Calculated properties

compound; symmetry; method; excess enthalpy over a mechanical mixture of R3m Ga2AsSb and R3m Al2AsSb [meV per atom]
monoclinic Al5As4Ga3Sb4; No. 6; AM05; 11.22